{"compound": "Ge1 Ni1 O3", "space_group": "#161", "method": "PET-OMat-S (machine-learned potential)", "remark": "not the ground state", "shear modulus (Hill average) [GPa]": 102.0, "Young's modulus (Hill average) [GPa]": 259.1, "elastic constant C11 [GPa]": 344.8, "elastic constant C12 [GPa]": 137.3, "elastic constant C13 [GPa]": 102.4, "elastic constant C33 [GPa]": 317.6}
{"compound": "C4 Hf1 Si3", "space_group": "#38", "method": "PET-OMAD-S (machine-learned potential)", "shear modulus (Hill average) [GPa]": 89.92, "Young's modulus (Hill average) [GPa]": 231.9, "Poisson's ratio (Hill average)": 0.290, "longitudinal speed of sound in a polycrystal [km/s]": 7.427, "transverse speed of sound in a polycrystal [km/s]": 4.040, "elastic Debye temperature [K]": 590.9}
{"compound": "InAlPAs", "space_group": "Pmm2", "method": "PET-OMAD-S (machine-learned potential)", "shear modulus (Hill average) [GPa]": 31.58, "Young's modulus (Hill average) [GPa]": 81.81, "Poisson's ratio (Hill average)": 0.295, "Vickers hardness (empirical estimate) [GPa]": 4.768, "longitudinal speed of sound in a polycrystal [km/s]": 5.042, "transverse speed of sound in a polycrystal [km/s]": 2.717}
{"compound": "CuAgGa2Se4", "space_group": "I-4", "method": "GGA-PBEsol", "shear modulus (Hill average) [GPa]": 24.04, "Young's modulus (Hill average) [GPa]": 64.24, "highest zone-centre vibration of the computed cell [cm⁻¹]": 245.6, "energy of mixing from CuGaSe2 and AgGaSe2 in the I-42d structure [meV/atom]": 7.824, "Poisson's ratio (Hill average)": 0.336, "longitudinal speed of sound in a polycrystal [km/s]": 4.141}
{"compound": "Ge2 Rh2 Ti1", "space_group": "#139", "method": "PET-OMat-S (machine-learned potential)", "shear modulus (Hill average) [GPa]": 26.83, "Young's modulus (Hill average) [GPa]": 75.91, "elastic constant C11 [GPa]": 183.9, "elastic constant C12 [GPa]": 122.0, "elastic constant C13 [GPa]": 119.0, "elastic constant C33 [GPa]": 256.3}
{"compound": "Ag1 Pt1 Sc1 Zn1", "space_group": "#216", "method": "PET-OMat-S (machine-learned potential)", "shear modulus (Hill average) [GPa]": 20.31, "Young's modulus (Hill average) [GPa]": 57.53, "elastic constant C11 [GPa]": 123.6, "elastic constant C12 [GPa]": 109.6, "elastic constant C44 [GPa]": 39.95, "Poisson's ratio (Hill average)": 0.416}
{"compound": "Mg7In", "space_group": "Fm-3m", "method": "PET-MAD-S 1.6 (machine-learned potential)", "shear modulus (Hill average) [GPa]": 18.63, "Young's modulus (Hill average) [GPa]": 48.35, "elastic constant C11 [GPa]": 54.58, "elastic constant C12 [GPa]": 32.34, "elastic constant C44 [GPa]": 26.34, "Poisson's ratio (Hill average)": 0.297}
{"compound": "C2 Cs2 Mg1 O6", "space_group": "#166", "method": "PET-OMAD-S+D3(BJ) (machine-learned potential)", "remark": "doubtful: it relaxed to a cell whose proportions differ from the given one's by over 8%", "shear modulus (Hill average) [GPa]": 22.37, "Young's modulus (Hill average) [GPa]": 57.72, "Poisson's ratio (Hill average)": 0.290, "longitudinal speed of sound in a polycrystal [km/s]": 4.173, "transverse speed of sound in a polycrystal [km/s]": 2.270, "elastic Debye temperature [K]": 310.9}
{"compound": "BePbSn2Te4", "space_group": "P2/m", "method": "PET-OMAD-S (machine-learned potential)", "shear modulus (Hill average) [GPa]": 20.34, "Young's modulus (Hill average) [GPa]": 53.41, "Poisson's ratio (Hill average)": 0.313, "longitudinal speed of sound in a polycrystal [km/s]": 3.252, "transverse speed of sound in a polycrystal [km/s]": 1.697, "elastic Debye temperature [K]": 185.4}
{"compound": "CsRb2Ir3S6", "space_group": "Cm", "method": "GGA-PBEsol", "shear modulus (Hill average) [GPa]": 41.01, "Young's modulus (Hill average) [GPa]": 104.5, "highest zone-centre vibration of the computed cell [cm⁻¹]": 374.6, "energy of mixing from CsIrS2 and RbIrS2 in the R3m structure [meV/atom]": 3.291, "Poisson's ratio (Hill average)": 0.274, "longitudinal speed of sound in a polycrystal [km/s]": 4.319}
{"compound": "RbKMgGeO4", "space_group": "I-4", "method": "DFT-LDA", "shear modulus (Hill average) [GPa]": 20.16, "Young's modulus (Hill average) [GPa]": 54.67, "elastic constant C11 [GPa]": 139.9, "elastic constant C12 [GPa]": 35.71, "elastic constant C13 [GPa]": 54.34, "elastic constant C33 [GPa]": 57.09}
{"compound": "Lu1 S4 Ta1", "space_group": "#15", "method": "GGA-PBEsol", "shear modulus (Hill average) [GPa]": 38.48, "Young's modulus (Hill average) [GPa]": 100.3, "Poisson's ratio (Hill average)": 0.303, "longitudinal speed of sound in a polycrystal [km/s]": 4.532, "transverse speed of sound in a polycrystal [km/s]": 2.411}
{"compound": "ordered Zn0.2Cd0.8S0.6Te0.4", "space_group": "#1", "method": "Stillinger-Weber (force field)", "shear modulus (Hill average) [GPa]": 29.76, "Young's modulus (Hill average) [GPa]": 76.10, "highest zone-centre vibration of the computed cell [cm⁻¹]": 410.1, "energy of mixing from Zn5S3Te2 and Cd5S3Te2 in the C2 structure [meV/atom]": 11.44, "Poisson's ratio (Hill average)": 0.278, "longitudinal speed of sound in a polycrystal [km/s]": 4.269}
{"compound": "Ag1 Cu8", "space_group": "#139", "method": "PET-OMat-S (machine-learned potential)", "shear modulus (Hill average) [GPa]": 41.57, "Young's modulus (Hill average) [GPa]": 112.9, "elastic constant C11 [GPa]": 200.2, "elastic constant C12 [GPa]": 79.18, "elastic constant C13 [GPa]": 119.5, "elastic constant C33 [GPa]": 160.5}
{"compound": "Al1 In6 P6 Sb1", "space_group": "#160", "method": "r2SCAN meta-GGA", "shear modulus (Hill average) [GPa]": 32.06, "Young's modulus (Hill average) [GPa]": 82.61, "elastic constant C11 [GPa]": 113.5, "elastic constant C12 [GPa]": 44.29, "elastic constant C13 [GPa]": 35.91, "elastic constant C33 [GPa]": 126.4}
{"compound": "Ga6P2AsSb3", "space_group": "P3m1", "method": "PET-OMat-S (machine-learned potential)", "shear modulus (Hill average) [GPa]": 32.18, "Young's modulus (Hill average) [GPa]": 80.46, "elastic constant C11 [GPa]": 99.11, "elastic constant C12 [GPa]": 31.98, "elastic constant C13 [GPa]": 27.03, "elastic constant C33 [GPa]": 112.7}
{"compound": "ordered Hg0.5Zn0.5S", "space_group": "#31", "method": "PET-OMAD-S (machine-learned potential)", "shear modulus (Hill average) [GPa]": 23.09, "Young's modulus (Hill average) [GPa]": 62.00, "Poisson's ratio (Hill average)": 0.343, "longitudinal speed of sound in a polycrystal [km/s]": 3.934, "transverse speed of sound in a polycrystal [km/s]": 1.924, "elastic Debye temperature [K]": 229.7}
{"compound": "strontium monoxide", "space_group": "#194", "method": "r2SCAN meta-GGA", "shear modulus (Hill average) [GPa]": 49.12, "Young's modulus (Hill average) [GPa]": 124.7, "elastic constant C11 [GPa]": 155.8, "elastic constant C12 [GPa]": 68.07, "elastic constant C13 [GPa]": 32.65, "measured": "SrO (cubic, Fm-3m): shear modulus 59 GPa (polycrystal, 293 K), Young's modulus 143 GPa (polycrystal, 293 K)"}
{"compound": "Ag2 Ca1 Cl6 Ge1", "space_group": "#146", "method": "GGA-PBEsol", "shear modulus (Hill average) [GPa]": 7.92, "Young's modulus (Hill average) [GPa]": 22.32, "elastic constant C11 [GPa]": 51.46, "elastic constant C12 [GPa]": 35.46, "elastic constant C13 [GPa]": 36.59}
{"compound": "Ca4NPSe", "space_group": "Cmcm", "method": "MACE-MPA-0 (machine-learned potential)", "shear modulus (Hill average) [GPa]": 35.77, "Young's modulus (Hill average) [GPa]": 87.47, "highest zone-centre vibration of the computed cell [cm⁻¹]": 469.5, "Poisson's ratio (Hill average)": 0.223, "longitudinal speed of sound in a polycrystal [km/s]": 5.836, "transverse speed of sound in a polycrystal [km/s]": 3.486}
{"compound": "YSc2AlN4", "space_group": "R3m", "method": "GGA-PBEsol", "shear modulus (Hill average) [GPa]": 133.8, "Young's modulus (Hill average) [GPa]": 329.9, "elastic constant C11 [GPa]": 387.8, "elastic constant C12 [GPa]": 125.4, "elastic constant C13 [GPa]": 97.78, "elastic constant C33 [GPa]": 432.8}
{"compound": "Ag5 Pt1", "space_group": "#187", "method": "PET-MAD-S 1.6 (machine-learned potential)", "shear modulus (Hill average) [GPa]": 35.90, "Young's modulus (Hill average) [GPa]": 96.81, "energy relative to the P-62m structure [meV/atom]": -3.29, "Poisson's ratio (Hill average)": 0.348, "longitudinal speed of sound in a polycrystal [km/s]": 3.586, "transverse speed of sound in a polycrystal [km/s]": 1.730}
{"compound": "In2 Pd1", "space_group": "#225", "method": "SevenNet-l3i5 (machine-learned potential)", "shear modulus (Hill average) [GPa]": 15.04, "Young's modulus (Hill average) [GPa]": 42.29, "elastic constant C11 [GPa]": 93.61, "elastic constant C12 [GPa]": 65.48, "elastic constant C44 [GPa]": 15.73, "Poisson's ratio (Hill average)": 0.406}
{"compound": "Si1 Te4 Tl2 Zn1", "space_group": "#121", "method": "SevenNet-0 (machine-learned potential)", "shear modulus (Hill average) [GPa]": 5.35, "Young's modulus (Hill average) [GPa]": 14.91, "elastic constant C11 [GPa]": 29.91, "elastic constant C12 [GPa]": 21.98, "elastic constant C13 [GPa]": 16.56, "elastic constant C33 [GPa]": 43.24}